Task: estimate the PET-OMat-S+D3(BJ) (machine-learned potential) result for As<sub>2</sub>SSe<sub>2</sub> (C2/m, no. 12) (at a pressure of 0.5 GPa).
Answer: volume 22.1 Å³/atom

Task: estimate the PET-OMat-S (machine-learned potential) result for LaNiRuSi2 (P4/nmm).
Answer: volume 17.0 Å³/atom

Q: What does HSE12s give for Hf2ZrTiN4 (Pmmm)?
A: The volume is 11.1 Å³/atom.

Task: estimate the PET-OMat-S (machine-learned potential) result for ZnIn4P4Se (R3m) (+0.8% biaxial strain in the (0001) plane).
Answer: volume 26.3 Å³/atom

Task: estimate the PBEsol result for the hafnium indium phosphide Hf<sub>3</sub>InP (Cmcm, no. 63).
Answer: volume 20.2 Å³/atom

Q: What does PBEsol give for the Zr-Ni compound Zr<sub>3</sub>Ni (Pm-3n, no. 223)?
A: The volume is 18.8 Å³/atom.

Task: estimate the r2SCAN result for InB3N4 (Amm2) (+0.75% biaxial strain in the (010) plane).
Answer: volume 9.9 Å³/atom

Q: What does r2SCAN give for Cs2GaInI6 (P4/mmm)?
A: The volume is 43.1 Å³/atom.

Task: estimate the AM05 result for the Cu-Pt-Al compound Cu<sub>4</sub>PtAl<sub>5</sub> (P4/mmm, no. 123).
Answer: volume 13.3 Å³/atom

Q: What does r2SCAN+D3(BJ) give for ZrSn<sub>3</sub>S<sub>5</sub>Te<sub>3</sub> (P3m1, no. 156) (at a pressure of 1.5 GPa)?
A: The volume is 25.1 Å³/atom.

Q: What does HSE06 give for the lanthanum copper germanide LaCuGe (P-6m2, no. 187) ((0001) in-plane biaxial strain of +1.5%)?
A: The volume is 22.7 Å³/atom.

Q: What does SevenNet-0 (machine-learned potential) give for the Fe-Ga-Al compound Fe<sub>6</sub>GaAl (P4/mmm, no. 123)?
A: The volume is 12.2 Å³/atom.

Q: What does PET-OMat-S (machine-learned potential) give for Nb2Ru2GeSi (Pmc21)?
A: The volume is 15.4 Å³/atom.

Q: What does SevenNet-0 (machine-learned potential) give for the cobalt iron boride CoFe<sub>7</sub>B<sub>4</sub> (Amm2, no. 38) (at a pressure of 9 GPa)?
A: The volume is 8.6 Å³/atom.

Q: What does r2SCAN give for the magnesium cadmium zinc sulfide MgCdZn<sub>2</sub>S<sub>4</sub> (I-42m, no. 121) ((001) in-plane biaxial strain of +2.25%)?
A: The volume is 22.0 Å³/atom.

Q: What does r2SCAN give for the W-Pt compound WPt<sub>5</sub> (P4/mmm, no. 123) (at a pressure of 10 GPa)?
A: The volume is 14.9 Å³/atom.

Q: What does PBEsol give for CuFeCoSnGe (Pmma) (spins parallel)?
A: The volume is 13.8 Å³/atom.

Q: What does BLYP give for the sodium indium hafnium fluoride NaInHfF<sub>6</sub> (P312, no. 149) ((10-10) in-plane biaxial strain of +1%)?
A: The volume is 20.1 Å³/atom.

Q: What does r2SCAN give for Na<sub>2</sub>LiWO<sub>3</sub>H<sub>3</sub> (R3, no. 146)?
A: The volume is 12.2 Å³/atom.

Q: What does HSE06 give for LiScSeTe (R3m)?
A: The volume is 29.3 Å³/atom.

Task: estimate the Stillinger-Weber (force field) result for Zn<sub>4</sub>S<sub>3</sub>Te (R3m, no. 160) (at a pressure of 4 GPa).
Answer: volume 21.5 Å³/atom

Task: estimate the HSE06 result for Hg<sub>3</sub>S<sub>2</sub>Se (P6<sub>3</sub>mc, no. 186) ((0001) in-plane biaxial strain of +1%).
Answer: volume 27.5 Å³/atom

Task: estimate the PBEsol result for Fe2NiB2 (P4/mbm).
Answer: volume 8.3 Å³/atom

Task: estimate the r2SCAN result for Sc2Ti2O7 (Fd-3m).
Answer: volume 10.8 Å³/atom